DFT results

- tetragonal V$_{2}$MoRu$_{3}$ (P4/mmm, no. 123), (101)-oriented surface, 11.1 Å film: LDA magnetization M 0.11 μB/atom
- HoAu2 (I4/mmm), (001) surface, 4.5 Å film: HSE06 magnetization M 1.41 μB/atom
- tetragonal MgMnPd$_{6}$ (I4mm, no. 107), (100)-oriented surface, 9.7 Å film: r2SCAN magnetization M 0.67 μB/atom
- trigonal CdMn$_{2}$Br$_{6}$ (P$\bar{3}$1m, no. 162), nanosheet, 1 layer: r2SCAN+rVV10 magnetization M 1.11 μB/atom
- monoclinic Ba$_{2}$RuO$_{2}$Se$_{2}$ (C2/m, no. 12), (010)-oriented surface, 6.0 Å film: PBEsol magnetization M 0.19 μB/atom
- tetragonal Sc$_{5}$IrIn$_{4}$ (P4/mmm, no. 123), (110)-oriented surface, 4.5 Å film: r2SCAN magnetization M 0.00 μB/atom
- trigonal CoAg (P3m1, no. 156), (11$\bar{2}$0)-oriented surface, 5.4 Å film: PBEsol magnetization M 0.87 μB/atom
- LuFeNO (P4/mmm), (110) surface, 9.2 Å film: r2SCAN magnetization M 1.00 μB/atom
- rhombohedral V$_{3}$Cr$_{3}$Pd$_{2}$ (R32, no. 155): PBEsol+SOC magnetization M 0.27 μB/atom
- cubic CmO (Fm$\bar{3}$m, no. 225): PBEsol+U (remark: not the ground state) magnetization M 3.48 μB/atom
- tetragonal Co$_{5}$Si (P4/mmm, no. 123), (110)-oriented surface, 3.6 Å film: PBEsol magnetization M 1.12 μB/atom
- orthorhombic GdRhSi (Pnma, no. 62), (110)-oriented surface, 3.7 Å film: HISS magnetization M 2.42 μB/atom
- tetragonal Rb$_{2}$OsCl$_{4}$Br$_{2}$ (I4/mmm, no. 139), (101)-oriented surface, 11.6 Å film: mTASK magnetization M 0.22 μB/atom
- Sr2CoOsO6 (I4/m), (100) surface, 5.5 Å film: PBEsol+SOC (remark: doubtful) magnetization M 0.15 μB/atom
- monoclinic Co$_{4}$Al (C2/m, no. 12): LDA magnetization M 1.02 μB/atom
- fergusonite TbTaO₄, (010) surface plane, film thickness 10.9 Å: HSE12 magnetization M 1.00 μB/atom